Calculated properties

formula  symmetry  functional  result
AgFeV₂O₇  P-1  r²SCAN+U  number of 2p electrons per oxygen atom in filled states 4.9; band center ε_2p − E_VBM of occupied O states -3.27 eV
Sc2MgAl  Fm-3m  DFT (r2SCAN)  number of 3d electrons per scandium atom in filled states 2.0; occupied Sc 3d band center relative to the Fermi level -1.31 eV; number of 3p electrons per aluminum atom in filled states 3.0; occupied Al 3p band center relative to the Fermi level -2.09 eV
Y₃AgAl₈  R3m  DFT (r2SCAN)  number of 4d electrons per yttrium atom in filled states 2.2; occupied Y 4d band center relative to the Fermi level -1.99 eV; number of 4d electrons per silver atom in filled states 9.8; occupied Ag 4d band center relative to the Fermi level -5.12 eV; number of 3p electrons per aluminum atom in filled states 2.2; occupied Al 3p band center relative to the Fermi level -3.37 eV
Mg4GaSn  C2/m  DFT (r2SCAN)  number of 4s electrons per gallium atom in filled states 1.7; occupied Ga 4s band center relative to the Fermi level -5.94 eV; number of 4p electrons per gallium atom in filled states 3.1; occupied Ga 4p band center relative to the Fermi level -2.91 eV; number of 5s electrons per tin atom in filled states 1.7; occupied Sn 5s band center relative to the Fermi level -7.52 eV
C8H13CdCl2N5O4  P-1  r²SCAN+rVV10  number of 2p electrons per nitrogen atom in filled states 3.6; band center ε_2p − E_VBM of occupied N states -5.14 eV; number of 1s electrons per hydrogen atom in filled states 0.6; band center ε_1s − E_VBM of occupied H states -6.44 eV; number of 3p electrons per chlorine atom in filled states 5.7; band center ε_3p − E_VBM of occupied Cl states -1.76 eV
Cr₂MnZnN  Amm2  DFT (r2SCAN)  number of 2p electrons per nitrogen atom in filled states 4.3; occupied N 2p band center relative to the Fermi level -6.21 eV
HfTa₃Mn₄  P4/mmm  DFT (r2SCAN)  number of 5d electrons per hafnium atom in filled states 3.2; occupied Hf 5d band center relative to the Fermi level -2.02 eV; number of 5d electrons per tantalum atom in filled states 4.0; occupied Ta 5d band center relative to the Fermi level -2.50 eV; number of 3d electrons per manganese atom in filled states 6.0; occupied Mn 3d band center relative to the Fermi level -1.47 eV
C₈H₃₆N₄O₁₆P₄  P-1  r²SCAN+rVV10  number of 2p electrons per oxygen atom in filled states 5.0; band center ε_2p − E_VBM of occupied O states -2.55 eV; number of 2p electrons per nitrogen atom in filled states 3.8; band center ε_2p − E_VBM of occupied N states -6.43 eV
K4NaPa3Se8  R-3m  r²SCAN+rVV10  number of 3p electrons per potassium atom in filled states 6.0; occupied K 3p band center relative to the Fermi level -15.07 eV; number of 6d electrons per protactinium atom in filled states 2.4; number of 5f electrons per protactinium atom in filled states 1.8; occupied Pa 5f band center relative to the Fermi level -1.09 eV; number of 4p electrons per selenium atom in filled states 4.7
Sr₂UNpN₆  C2/m  DFT (r2SCAN)  number of 5f electrons per neptunium atom in filled states 3.8; occupied Np 5f band center relative to the Fermi level -1.68 eV; number of 2p electrons per nitrogen atom in filled states 3.8; occupied N 2p band center relative to the Fermi level -2.08 eV
La4Pd2Au5  P2/m  DFT (r2SCAN)  number of 5d electrons per gold atom in filled states 9.6; occupied Au 5d band center relative to the Fermi level -4.87 eV
CaAu12In6  R-3  DFT (r2SCAN)  number of 5d electrons per gold atom in filled states 9.7; occupied Au 5d band center relative to the Fermi level -4.72 eV; number of 5s electrons per indium atom in filled states 1.3; occupied In 5s band center relative to the Fermi level -5.84 eV; number of 5p electrons per indium atom in filled states 2.2; occupied In 5p band center relative to the Fermi level -3.94 eV